First-principles data

| Formula | System | Theory | Remark | Result |
|---|---|---|---|---|
| α-cristobalite SiO2(101), 4.9 ≡Si–OH per nm² | one impact of a neutral 50 eV Ar atom, incident along the normal, on a line that passes 0.60 Å from H 0.1 Å above the top and 1.31 Å from O 0.3 Å below the top, slab at 0 K, depths below the host's highest atom, negative above it | r2SCAN molecular dynamics | one trajectory, not a mean | projectile dNN (t = 28.9 fs) 1.85 Å; projectile dNN (t = 34.8 fs) 1.93 Å; projectile dNN (t = 53.6 fs) 2.21 Å; projectile dNN (t = 74.9 fs) 1.70 Å; projectile dNN (t = 167.1 fs) 2.76 Å; projectile dNN (t = 272 fs) 2.74 Å |
| clean (111)-oriented copper surface | one impact of a neutral 25 eV Xe atom, incident along the normal, on a line that passes 0.71 Å from Cu at the top and 1.90 Å from Cu at the top, slab at 0 K, depths below the host's highest atom, negative above it | r2SCAN molecular dynamics | one trajectory, not a mean | projectile dNN (t = 60 fs) 1.96 Å; projectile dNN (t = 100.9 fs) 2.46 Å; projectile dNN (t = 230.2 fs) 2.89 Å; projectile dNN (t = 334.4 fs) 2.78 Å; projectile dNN (t = 391.3 fs) 3.12 Å; projectile dNN (t = 478.9 fs) 4.45 Å |
| TiN(111), with a full layer of NH in the places of the next N | one impact of a neutral 25 eV Ar atom, incident along the normal, on a line that passes 1.44 Å from H 1.0 Å above the top and 1.54 Å from H 1.0 Å above the top, slab at 0 K, depths below the host's highest atom, negative above it | r2SCAN molecular dynamics | one trajectory, not a mean | projectile dNN (t = 65.3 fs) 2.38 Å; projectile dNN (t = 107.3 fs) 2.70 Å; projectile dNN (t = 123.8 fs) 2.61 Å; projectile dNN (t = 138.8 fs) 2.45 Å; projectile dNN (t = 168.3 fs) 3.16 Å |
| freestanding monolayer h-BN | one impact of a neutral 15 eV Ar atom, incident along the normal, aimed at a point 0.1 Å from the middle of the widest gap between the top atoms, on a line that passes 1.35 Å from N at the top and 1.38 Å from B at the top, slab at 0 K, depths below the host's highest atom, negative above it | r2SCAN molecular dynamics | one trajectory, not a mean | projectile dNN (t = 1.3 fs) 3.51 Å; projectile dNN (t = 8.9 fs) 2.92 Å; projectile dNN (t = 16.6 fs) 2.40 Å; projectile dNN (t = 26.7 fs) 2.02 Å; projectile dNN (t = 62.9 fs) 3.18 Å; projectile dNN (t = 87.6 fs) 3.77 Å |
| amorphous InGaZnO4 (bare surface) | one impact of a neutral 25 eV Ar atom, incident along the normal, on a line that passes 0.86 Å from O 2.0 Å below the top and 1.02 Å from Zn 2.0 Å below the top, slab at 0 K, depths below the host's highest atom, negative above it | r2SCAN molecular dynamics | one trajectory, not a mean; a learned potential made the glass | projectile dNN (t = 70.7 fs) 2.72 Å; projectile dNN (t = 88.7 fs) 2.90 Å; projectile dNN (t = 106.7 fs) 3.10 Å; projectile dNN (t = 124.7 fs) 3.30 Å; projectile dNN (t = 142.5 fs) 3.46 Å |